DFT-PBEsol gives orthorhombic barium tin oxide (BaSnO$_{3}$) [Imma, No. 74] (on the lattice of SrSnO3) a CBM effective mass of 0.20 m_0. In experiments on BaSnO3 (Pm-3m), the electron mass is 0.4 m_e (film, 298 K, La-doped, epitaxial on (001) SrTiO3, from thermopower vs carrier density).
TASK gives monoclinic InAlS$_{3}$ [Cm, No. 8] (-3% uniaxial strain along [010], other dimensions held) a harmonic mean of the directional hole effective masses of 0.617 m_0.
r2SCAN+rVV10 gives TaNb2N3 [P2/m] (remark: doubtful: it includes the strain energy of another functional's geometry) a formation energy of -1.16 eV atom⁻¹.
DFT-PBEsol gives monoclinic MgZnO$_{2}$ [Pm, No. 6] (+2% biaxial strain in the (010) plane, other dimensions held) a calculated energy gap of 1.53 eV. In experiments on Mg0.5Zn0.5O (alloy), the band gap is 4.5 eV (film).
PET-OMat-S (machine-learned potential) gives monoclinic PtPdGeSi [Pm, No. 6] a formation energy of -0.53 eV atom⁻¹.
DFT-PBEsol predicts that trigonal Hf$_{2}$Ti$_{2}$AlN$_{3}$ [P-3m1, No. 164] (at 16 GPa) has a relative change in volume ΔV/V$_{0}$ of -6.483 %.
DFT-PBEsol predicts that TiWSi4 [Amm2] (-1.2% biaxial strain in the (001) plane) has a calculated energy gap of 0.00 eV.
DFT-PBE predicts that Mg4As2O9 [P-3c1] (P-3c1 order with 67% unlike pairs) has a relative energy vs. the P-3c1 ordering with 50% heteroatomic pairs of 66.51 meV/atom.